First-principles data

With rev-vdW-DF2//r²SCAN+rVV10, we obtain for the reaction O-SiHMe2* + H → O-SiHMe(CH2)* + H2 (hydrogen abstraction by a radical; following O-H* + SiH2Me2 → O-SiHMe2* + H2; the grafted Si is bonded to one O of the surface) on α-cristobalite SiO2(101) with a single-silanol density of 4.9 nm⁻² (simulation cell of area 1.63 nm²) (remark: not checked against measurements; no other adsorption site was searched) a reactant adsorption energy (negative if bound) of -0.08 eV.
With HSE06-D3(BJ)//r²SCAN+rVV10, we obtain for the reaction SiH4(g) → SiH3* + H* (dissociative adsorption) at the two atoms of one dimer (bare Si and bare Si) on otherwise hydrogen-terminated Si(001) 2x1 surface (surface supercell of 2.36 nm²) (remark: not checked against measurements) an adsorption energy before reaction (negative if bound) of -0.41 eV and a reaction energy from separated reactants to product of -2.45 eV.